{"compound": "VTiTe4", "space_group": "P2/m, monoclinic", "system": "sheet, 2 layers", "method": "hybrid DFT (HSE06)", "highest spin magnetic moment among all atomic sites [μ_B]": 1.766}
{"compound": "HfZr3O8", "space_group": "I-42m", "system": "neutral O vacancy (next to 1 Hf and 1 Zr), 24-atom cell, from the pure elements", "method": "SevenNet-0+D3(BJ) (machine-learned potential)", "energy of formation [eV]": 6.3}
{"compound": "PdNiCoRuSi8", "space_group": "R3m, rhombohedral", "method": "DFT (PBEsol)", "volume [A^3/atom]": 14}
{"compound": "HfTiN", "space_group": "Cmmm", "system": "(010) surface, 3.7 Å film", "method": "MACE-MPA-0 (machine-learned potential)", "specific surface energy [J/m²]": 2.2}